Bi₂OSe₂ [P4/nmm]
functional: r2SCAN+rVV10
bulk elastic modulus: 65 GPa